(110)-oriented intermetallic La₃AuGa₂ surface (#123), film thickness 5.3 Å
functional: PBEsol
mean density of states in a window of roughly ±0.2 eV centred on E_F: 1.153 states/eV per atom

(111)-oriented L12 Pd₃Y surface (#221), film thickness 4.7 Å
functional: r²SCAN
mean density of states in a window of roughly ±0.2 eV centred on E_F: 0.447 states/eV per atom

PtPd6Au2 (C2/m), (100) surface, 16.7 Å film
functional: r²SCAN
mean density of states in a window of roughly ±0.2 eV centred on E_F: 1.507 states/eV per atom

(100)-oriented intermetallic LaCuZnGa₂ surface (#119), film thickness 6.4 Å
functional: HSE06
remark: doubtful
mean density of states in a window of roughly ±0.2 eV centred on E_F: 0.500 states/eV per atom

(100)-oriented intermetallic AgAl₃ surface (#129), film thickness 10.1 Å
functional: LDA
mean density of states in a window of roughly ±0.2 eV centred on E_F: 0.418 states/eV per atom

NbNiAs (Pnma), (001) surface, 7.2 Å film
functional: SG4
mean density of states in a window of roughly ±0.2 eV centred on E_F: 0.629 states/eV per atom

Hf₂AlSi₂ (hafnium aluminum silicide) (#71), (100) surface plane, film thickness 3.8 Å
functional: PBEsol
remark: doubtful: the cells may differ in a second way, such as a distortion that only some of them made, so their differences needn't come from the stated change
mean density of states in a window of roughly ±0.2 eV centred on E_F: 0.717 states/eV per atom

In2GaTe2Se (I4mm), (100) surface, 4.2 Å film
functional: r2SCAN+D4
mean density of states in a window of roughly ±0.2 eV centred on E_F: 0.440 states/eV per atom

MnSi₂ (manganese silicide) (#139), (001) surface plane, film thickness 7.3 Å
functional: PBEsol
mean density of states in a window of roughly ±0.2 eV centred on E_F: 0.899 states/eV per atom
maximum local spin moment: 0.034 μB

(101)-oriented intermetallic V₂RhPd₂ surface (#139), film thickness 8.0 Å
functional: vdW-DF-cx
mean density of states in a window of roughly ±0.2 eV centred on E_F: 0.945 states/eV per atom
near-E_F spin polarization: -0.11 %
maximum local spin moment: 1.525 μB

TiMo₂RuN₄ (titanium molybdenum ruthenium nitride) (#164), (112̄0) surface plane, film thickness 7.1 Å
functional: r2SCAN+D3(BJ)-ATM
remark: doubtful: the average over energy may be far from the value at the Fermi level itself, and can even change the other way
mean density of states in a window of roughly ±0.2 eV centred on E_F: 0.599 states/eV per atom

ZrNi2Si, (10-10) film, about 10 Å thick (on the ordered crystal's own axes)
functional: N12
mean density of states in a window of roughly ±0.2 eV centred on E_F: 0.775 states/eV per atom

intermetallic Ti₃Ni₂ (#123)
functional: r²SCAN
mean density of states in a window of roughly ±0.2 eV centred on E_F: 1.153 states/eV per atom

(110)-oriented intermetallic Co₂NiGa₃ surface (#123), film thickness 3.9 Å
functional: PBEsol
mean density of states in a window of roughly ±0.2 eV centred on E_F: 1.127 states/eV per atom
near-E_F spin polarization: -50.03 %
maximum local spin moment: 1.130 μB

Mn3Fe4 (C2/m), (100) surface, 8.0 Å film
functional: HISS
mean density of states in a window of roughly ±0.2 eV centred on E_F: 0.285 states/eV per atom
near-E_F spin polarization: -34.78 %
maximum local spin moment: 3.995 μB

Pd₈Al₂Sb (palladium aluminum antimonide) (#12), (100) surface plane, film thickness 19.8 Å
functional: HSE06
mean density of states in a window of roughly ±0.2 eV centred on E_F: 0.327 states/eV per atom

(110)-oriented intermetallic TiFeCoSn surface (#216), film thickness 4.2 Å
functional: SOGGA
remark: doubtful
mean density of states in a window of roughly ±0.2 eV centred on E_F: 1.385 states/eV per atom
near-E_F spin polarization: -36.83 %
maximum local spin moment: 1.868 μB

(010)-oriented intermetallic Co₅CuAl₆ surface (#65), film thickness 18.2 Å
functional: PBEsol
mean density of states in a window of roughly ±0.2 eV centred on E_F: 0.572 states/eV per atom
near-E_F spin polarization: 1.26 %
maximum local spin moment: 0.041 μB

intermetallic NbWMo₂ (#71)
functional: r2SCAN+rVV10
mean density of states in a window of roughly ±0.2 eV centred on E_F: 0.419 states/eV per atom
average Fermi velocity: 7.881 10⁵ m/s

(112̄0)-oriented intermetallic MoPd₃ surface (#166), film thickness 11.0 Å
functional: HSE06
mean density of states in a window of roughly ±0.2 eV centred on E_F: 0.636 states/eV per atom

(110)-oriented intermetallic YNb₂Ru₃ surface (#123), film thickness 6.7 Å
functional: HSE06
mean density of states in a window of roughly ±0.2 eV centred on E_F: 0.590 states/eV per atom

SrMoF₆ (strontium molybdenum fluoride) (#225), (001) surface plane, film thickness 13.0 Å
functional: PBEsol
mean density of states in a window of roughly ±0.2 eV centred on E_F: 0.790 states/eV per atom
near-E_F spin polarization: 100 %
maximum local spin moment: 1.347 μB

(110)-oriented intermetallic Ba₄AuAg₂ surface (#12), film thickness 13.8 Å
functional: PBEsol
mean density of states in a window of roughly ±0.2 eV centred on E_F: 0.810 states/eV per atom

(100)-oriented intermetallic La₂Rh₂Au surface (#127), film thickness 11.1 Å
functional: r2SCAN+D3(BJ)
mean density of states in a window of roughly ±0.2 eV centred on E_F: 0.461 states/eV per atom